LC-ωPBE-D3(BJ)/SMD//B3LYP-D4 predicts that the Si-O bond-breaking step in wet etching of SiO₂ (modeled by the SiF₃-OSiH₃ cluster) by liquid water (1 further explicit water, in pure water, associative path) (remark: this method missed its lab check) has an overall free-energy barrier ΔG‡ (25 °C, largest climb from the reactants or any earlier minimum) of 52.3 kJ mol⁻¹ and a log10(k_Eyring/s⁻¹) per bond at 25 °C in pure water of 3.6.

r2SCAN-D4/SMD//B3LYP-D4 predicts that aqueous-phase silicon–nitrogen bond scission by two HF in silicon nitride modeled as the Si(NH₂)₂(OH)-N(SiH₃)₂ cluster (3 further explicit waters, etchant at 1 mol/L, its parts already together, associative path) (remark: this method missed its lab check; probably overstates the barrier, as another protonated group would leave first; ωB97M-V's Si-N barriers are far below those from measured etch rates) has an overall free-energy barrier ΔG‡ (25 °C, largest climb from the reactants or any earlier minimum) of 68.2 kJ mol⁻¹ and a decadic logarithm of the Eyring–Polanyi rate per bond in s⁻¹ at 25 °C with the pre-formed etchant complex at 1 mol dm⁻³ of 0.8.

PBE0-D3(BJ)/SMD//B3LYP-D4 predicts that acid attack by aqueous H₃O⁺ on the silicon nitride model cluster Si(OH)₃-NHSiH₃ with hydrolysis of its Si–N bond (2 further explicit waters, etchant at 1 mol/L, associative path) (remark: this method missed its lab check; ωB97M-V's Si-N barriers are far below those from measured etch rates) has an overall free-energy barrier ΔG‡ (25 °C, largest climb from the reactants or any earlier minimum) of 35.9 kJ mol⁻¹ and a log10 of the Eyring rate constant per bond (s⁻¹) at 25 °C and 1 M etchant of 6.5.

DLPNO-CCSD(T)/CBS//B3LYP-D4 plus ωB97M-V/SMD solvation gives the cleavage of the Si–N bond of SiF₂-NH in cyclic SiF₂NH(SiH₂NH), a cluster model for silicon nitride, by aqueous HF₂⁻ (3 further explicit waters, etchant at 1 mol/L, associative path) (remark: this method missed its lab check; rough, as its top isn't a saddle; ωB97M-V's Si-N barriers are far below those from measured etch rates) an overall free-energy barrier ΔG‡ (25 °C, largest climb from the reactants or any earlier minimum) of 29.6 kJ mol⁻¹ and a log10 of the Eyring rate constant per bond (s⁻¹) at 25 °C and 1 M etchant of 7.6.

ωB97M-V/SMD//B3LYP-D4 gives the aqueous oxidation of the Ga-As bond of Ga(OH)2(H2O)-AsH2 (a cluster model of GaAs) by H2O2 (6 further explicit waters, etchant at 1 mol/L, an alternative to the lowest path found, one-step oxidation) (remark: this method missed its lab check; a closed shell was kept, though an open one is lower; probably too high, as this functional overestimates saddles with a long O-O bond; the metal has fewer neighbors than in many solids, so may react far more easily than its film; the metal may hold too few waters; ωB97M-V's barriers on metals are below measured ones) an overall free-energy barrier ΔG‡ (25 °C, largest climb from the reactants or any earlier minimum) of 134.2 kJ mol⁻¹.

ωB97M-V/C-PCM//B3LYP-D4 predicts that the aqueous cleavage of the Ga-As bond of Ga(OH)2(H2O)-AsH2 (a cluster model of GaAs) by HCl (3 further explicit waters, etchant at 1 mol/L, its parts already together, a path on which the metal first binds the new group) (remark: this method missed its lab check; the metal has fewer neighbors than in many solids, so may react far more easily than its film; the metal may hold too few waters; ωB97M-V's barriers on metals are below measured ones) has an overall free-energy barrier ΔG‡ (25 °C, largest climb from the reactants or any earlier minimum) of 93.3 kJ mol⁻¹ and a decadic logarithm of the Eyring–Polanyi rate per bond in s⁻¹ at 25 °C with the pre-formed etchant complex at 1 mol dm⁻³ of -3.6.

PBE0-D3(BJ)/SMD//B3LYP-D4 predicts that the aqueous-phase germanium–silicon bond oxidation of Ge(SiH₃)₂(OH)-SiH₃ (a model cluster for SiGe) with H₂O₂ as the oxidant and F⁻ present (3 further explicit waters, etchant at 1 mol/L, its parts already together, multistep oxidation) (remark: this method missed its lab check; ωB97M-V's barriers for Ge and SiGe are far above those from measured etch rates) has an overall free-energy barrier ΔG‡ (25 °C, largest climb from the reactants or any earlier minimum) of 65.2 kJ mol⁻¹ and a decadic logarithm of the Eyring–Polanyi rate per bond in s⁻¹ at 25 °C with the pre-formed etchant complex at 1 mol dm⁻³ of 1.4.

ωB97M-V/SMD//B3LYP-D4 gives In-N bond breaking by H₃PO₄(aq) in InN modeled as an InF₂(H₂O)-NHIn(OH)₂(H₂O) cluster (3 further explicit waters, etchant at 1 mol/L, a path on which the metal first binds the new group) (remark: this method missed its lab check; the metal has fewer neighbors than in many solids, so may react far more easily than its film; the metal may hold too few waters; ωB97M-V's barriers on metals are below measured ones; forms with a further bridge, which can be much lower, were left out) an activation free energy at 25 °C (largest rise from the reactants or any earlier minimum, on or off the pathway) of 85.9 kJ mol⁻¹ and a log10 of the Eyring rate constant per bond (s⁻¹) at 25 °C and 1 M etchant of -2.3.